Computed values

trisilylamine adsorbed on Si(100)-(2×1), with one Cl on each dimer atom, non-dissociative adsorption, θ = 0.85 nm⁻²; RPBE-D3//r²SCAN+rVV10 (remark: not checked against measurements); adsorption energy (negative if bound) -0.33 eV
dicobalt hexacarbonyl tert-butylacetylene adsorbed on bare Mo(110), non-dissociative adsorption, θ = 0.65 nm⁻²; r²SCAN+rVV10 (remark: this method missed its lab check; partly dissociated, with a bond stretched by over 18%); adsorption energy (negative if bound) -9.26 eV
atomic F adsorbed on α-cristobalite SiO2(101) with 4.9 F per nm², areal density of adsorbates: 0.61 nm⁻²; HSE06-D3//r²SCAN+rVV10 (remark: not checked against measurements; a bond of the surface opens); adsorption energy (negative if bound) -0.76 eV; adsorption energy (against half a free F2 molecule) 0.01 eV
Zr(OiPr)4 adsorbed on hydroxylated α-Al2O3(0001), with 15.3 bridging OH per nm², non-dissociative adsorption, θ = 0.73 nm⁻²; ωB97M-V//r²SCAN+rVV10 (remark: not checked against measurements; counts from the monomer, though the vapour can be largely dimers); adsorption energy (negative if bound) -2.20 eV
adsorbed W(CO)$_{6}$ on amorphous HfO$_{2}$ at an OH coverage of 6.7 groups per nm², non-dissociative adsorption, θ = 0.84 nm⁻²; RPBE-D3//r²SCAN+rVV10 (remark: not checked against measurements; one small patch, and a learned potential made the glass); adsorption energy (negative if bound) -0.74 eV
adsorbed cyclo-CH$_{2}$CH$_{2}$CH$_{2}$CH$_{2}$CH$_{2}$CH$_{2}$CH$_{2}$CH$_{2}$ on the (111) surface of copper; rev-vdW-DF2 (remark: this method missed its lab check); adsorption energy (negative if bound) -0.62 eV; formation energy (against CH4(g) and H2(g)) 4.85 eV
NO(ads) on TiN(111) with oxygen termination (1 ML, next nitrogen sites) and an H:O ratio of 1:3 in the terminating layer, H being bound to O, non-dissociative adsorption, θ = 1.08 nm⁻²; rev-vdW-DF2 (remark: not checked against measurements; an idealized termination; a bond of the surface opens); adsorption energy (negative if bound) -1.85 eV
PH$_{3}$ on an initially clean (10-10) surface of AlN, non-dissociative adsorption, θ = 1.08 nm⁻²; r²SCAN+rVV10 (remark: not checked against measurements); adsorption energy (negative if bound) -1.13 eV
HCOOH adsorbed on bare amorphous InGaZnO4, coverage 0.86 per nm², intact; r²SCAN+rVV10 (remark: not checked against measurements; one small patch, and a learned potential made the glass; at best metastable, as a reacted form is lower in r2SCAN+rVV10); adsorption energy (negative if bound) -1.50 eV
N2 adsorbed on bare NiAl(110), coverage 1.08 per nm², intact; RPBE (remark: the same calculation in r2SCAN+rVV10 missed its lab check); adsorption energy (negative if bound) 0.17 eV
ZrCl$_{4}$ on clean Si$_{0.5}$Ge$_{0.5}$(100)-p(2×2) with buckled dimers, non-dissociative adsorption, θ = 0.82 nm⁻²; rev-vdW-DF2//r²SCAN+rVV10 (remark: the same calculation in r2SCAN+rVV10 missed its lab check; one random arrangement of the alloy); adsorption energy (negative if bound) -1.25 eV
surface-bound SiH$_{3}$N(CH$_{3}$)$_{2}$ on (210)-oriented HfSi (silicon termination, axial lengths b < c < a); r²SCAN+rVV10//rev-vdW-DF2 (remark: the same calculation in rev-vdW-DF2 missed its lab check); adsorption energy (negative if bound) -1.91 eV; formation energy (against CH4(g), NH3(g), SiH4(g) and H2(g)) -0.05 eV